Simulation summary

compound	symmetry	case	method	remark	result
monoclinic HfO2	P21/c	Y on Hf's site next to Zr on Hf's site	r2SCAN	-	binding energy (positive if they attract) (Y_Hf(-1) + Zr_Hf(0) → Y_Hf–Zr_Hf(-1)) 0.01 eV
hexagonal La2O3	P-3m1	N on O's site next to a vacancy of La	HSE06	-	binding energy (positive if they attract) (N_O(0) + v_La(-3) → N_O–v_La(-3)) 0.03 eV; binding energy (positive if they attract) (N_O(-1) + v_La(-3) → N_O–v_La(-4)) -0.71 eV
monoclinic gallium(III) oxide	-	defect pair of substitutional iron on the gallium site and substitutional hafnium on the gallium site (Fe<sub>Ga</sub>–Hf<sub>Ga</sub>)	HSE06	-	binding energy (positive if they attract) (Fe_Ga(0) + Hf_Ga(+1) → Fe_Ga–Hf_Ga(+1)) 0.05 eV; binding energy (positive if they attract) (Fe_Ga(-1) + Hf_Ga(+1) → Fe_Ga–Hf_Ga(0)) 0.62 eV
rhombohedral LaAlO3	R-3c	Sr on La's site next to a vacancy of La	PBE0	Sr_La–v_La(-2) has rearranged away from the named sites; the host may rearrange around Sr_La–v_La(-2)	binding energy (positive if they attract) (Sr_La(-1) + v_La(-1) → Sr_La–v_La(-2)) 0.05 eV